CaPtF6 (R-3), Cd substituting for Ca, 1 in 4 by HSE => calculated widest band gap in the vicinity of the Fermi level 4.286 eV, calculated energy of the lowest unoccupied state relative to the highest occupied state 4.286 eV
monoclinic Sc5NCl8 (#12) by r²SCAN => calculated widest band gap in the vicinity of the Fermi level 3.206 eV, calculated energy of the lowest unoccupied state relative to the highest occupied state 0.000 eV
Cd4GeSe6 (Cc), P substituting for Se (site 1 of 6), 1 in 24 by r2SCAN+rVV10 => calculated widest band gap in the vicinity of the Fermi level 0.777 eV, calculated energy of the lowest unoccupied state relative to the highest occupied state 0.777 eV [lab value: undoped Cd4GeSe6 (Cc): band gap = 1.77 eV (single crystal, direct, photocurrent quantum yield spectra)]
triclinic Ge6SSe3Te2 (#1), S_i (q = 0), 36-atom cell by HSE => calculated widest band gap in the vicinity of the Fermi level 0.530 eV, calculated energy of the lowest unoccupied state relative to the highest occupied state 0.530 eV
UH2O4 (Cmce) by HISS => calculated widest band gap in the vicinity of the Fermi level 4.905 eV, calculated energy of the lowest unoccupied state relative to the highest occupied state 4.905 eV
ilmenite nickel(II) titanate, Nb_Ti, 1 in 8 by GGA-PBEsol (remark: not the ground state) => calculated widest band gap in the vicinity of the Fermi level 0.746 eV, calculated energy of the lowest unoccupied state relative to the highest occupied state 0.000 eV
tetragonal Hg2GeSe4 (#82) by HSE => calculated widest band gap in the vicinity of the Fermi level 1.279 eV, calculated energy of the lowest unoccupied state relative to the highest occupied state 1.279 eV [lab value: band gap = 1.17 eV (low-temperature tetragonal)]
keatite (silicon dioxide) (#96), B_Si (site 1 of 2), 1 in 12 by r²SCAN => calculated widest band gap in the vicinity of the Fermi level 5.451 eV, calculated energy of the lowest unoccupied state relative to the highest occupied state 0.632 eV [lab value: undoped SiO2 (amorphous, fused silica): band gap = 9.0 eV (298 K)]
monoclinic Ga3Al5As7Sb (#8), Al_As (q = 0) (site 6 of 7), 32-atom cell by HSE (remark: doubtful: the moment doesn't fit the electron count, so bands are partly filled on this k-mesh) => calculated widest band gap in the vicinity of the Fermi level 0.557 eV, calculated energy of the lowest unoccupied state relative to the highest occupied state 0.000 eV, total magnetic moment per cell 1 Bohr magnetons, largest on-site spin moment 0.078 Bohr magnetons
trigonal HgO (mercury(II) oxide) (#154), H_O, 8.33% H by r2SCAN+D3(BJ) => calculated widest band gap in the vicinity of the Fermi level 1.480 eV, calculated energy of the lowest unoccupied state relative to the highest occupied state 0.000 eV [lab value: undoped HgO (montroydite, Pnma): band gap = 1.9 eV]
orthorhombic CdZn2Te3 (#20) by revPBE0 => calculated widest band gap in the vicinity of the Fermi level 2.737 eV, calculated energy of the lowest unoccupied state relative to the highest occupied state 2.737 eV
orthorhombic ordered Sn0.75Ge0.25O2 (#71), Ge_Sn (q = 0) (site 1 of 2), 24-atom cell by HSEsol => calculated widest band gap in the vicinity of the Fermi level 2.294 eV, calculated energy of the lowest unoccupied state relative to the highest occupied state 2.294 eV
monoclinic Ge7S2Te5 (#8) by r²SCAN => calculated widest band gap in the vicinity of the Fermi level 0.623 eV, calculated energy of the lowest unoccupied state relative to the highest occupied state 0.623 eV
monoclinic Pb5SnS3Se3 (#6), Sn_Se (q = 0) (site 3 of 3), 24-atom cell by HSE => calculated widest band gap in the vicinity of the Fermi level 0.476 eV, calculated energy of the lowest unoccupied state relative to the highest occupied state 0.476 eV
MnB2GeO6 (R-3), Sn substituting for B, 1 in 8 by PBEsol+U (remark: doubtful: the moment doesn't fit the electron count, so bands are partly filled on this k-mesh) => calculated widest band gap in the vicinity of the Fermi level 2.557 eV, calculated energy of the lowest unoccupied state relative to the highest occupied state 0.000 eV
trigonal CdZn3S2Te2 (#156) by optB88-vdW => calculated widest band gap in the vicinity of the Fermi level 0.284 eV, calculated energy of the lowest unoccupied state relative to the highest occupied state 0.284 eV
monoclinic ordered Sc0.5Al0.5N (#10), Si_Al (site 1 of 3), 1 in 8 by GGA-PBEsol => calculated widest band gap in the vicinity of the Fermi level 0.888 eV, calculated energy of the lowest unoccupied state relative to the highest occupied state 0.000 eV
monoclinic ThSe2Cl2 (#12), O_Cl, 1 in 12 by HISS => calculated widest band gap in the vicinity of the Fermi level 1.506 eV, total magnetic moment per cell 1 Bohr magnetons, largest on-site spin moment 0.097 Bohr magnetons
triclinic Zn4Ge4SiAs7 (#1), close pair by HSE => calculated widest band gap in the vicinity of the Fermi level 0.719 eV, calculated energy of the lowest unoccupied state relative to the highest occupied state 0.000 eV
monoclinic Ga5AlSb6 (#6), Ga_Sb (q = 0) (site 2 of 6), 24-atom cell by HSE => calculated widest band gap in the vicinity of the Fermi level 0.590 eV, calculated energy of the lowest unoccupied state relative to the highest occupied state 0.000 eV
triclinic AgGa2S3I (#1), V_I (q = 0), 35-atom cell by HSE => calculated widest band gap in the vicinity of the Fermi level 1.371 eV, calculated energy of the lowest unoccupied state relative to the highest occupied state 0.962 eV, total magnetic moment per cell 1 Bohr magnetons, largest on-site spin moment 0.200 Bohr magnetons
Sr2PbO4-type cadmium orthostannate, Ge_Cd, 25% Ge by HSE03 => calculated widest band gap in the vicinity of the Fermi level 1.384 eV, calculated energy of the lowest unoccupied state relative to the highest occupied state 1.384 eV
Al4TiGeO10 (Amm2), Si substituting for Al (site 2 of 2), 25% Si by DD-RSH-CAM (remark: doubtful) => calculated widest band gap in the vicinity of the Fermi level 4.106 eV, total magnetic moment per cell 0.500 Bohr magnetons, largest on-site spin moment 0.389 Bohr magnetons
orthorhombic AgAsS (#62), As_S (q = 0), 48-atom cell by HSE => calculated widest band gap in the vicinity of the Fermi level 0.356 eV, calculated energy of the lowest unoccupied state relative to the highest occupied state 0.000 eV